DFT results

* amorphous InGaZnO4 (cooled at 270 K/ps), Zn atom (neighbours O at 2.01, 2.06, 2.07, 2.10 and 2.46 Å; nearest metal In at 3.05 Å; 1.76 Å from the defect) at an O vacancy (charge +1; the missing O was bonded to 2 In and 2 Zn; nearest metals Zn at 1.8 Å, In at 2.0 Å, Zn at 2.1 Å, In at 2.4 Å and Ga at 3.4 Å): LAK on r2SCAN geometries (remark: not checked against measurements; a learned potential made the glass; it may ionize in a larger cell; the isotropic part lacks core polarization; this form is never the stable one in HSE06) isotropic HFCC of ⁶⁷Zn 61.3 MHz, smallest-magnitude ⁶⁷Zn A-tensor principal component 56.4 MHz, zinc-67 principal hyperfine parameter A of intermediate magnitude 59.8 MHz, ⁶⁷Zn HFC tensor principal value of greatest magnitude 67.8 MHz
* amorphous Ga-Zn-O with Ga:Zn = 1:5, Zn atom (neighbours O at 1.87, 1.95, 1.96 and 2.01 Å; nearest metal Zn at 2.88 Å; 2.41 Å from the defect) at an O vacancy (charge +1; the missing O was bonded to 4 Zn; nearest metals Zn at 1.8 Å, Zn at 1.9 Å, Zn at 2.4 Å, Zn at 3.0 Å and Zn at 3.1 Å): LAK on r2SCAN geometries (remark: not checked against measurements; a learned potential made the glass; the isotropic part lacks core polarization; this form is never the stable one in HSE06) isotropic HFCC of ⁶⁷Zn -8.5 MHz, smallest-magnitude ⁶⁷Zn A-tensor principal component -7.6 MHz, zinc-67 principal hyperfine parameter A of intermediate magnitude -8.3 MHz, ⁶⁷Zn HFC tensor principal value of greatest magnitude -9.5 MHz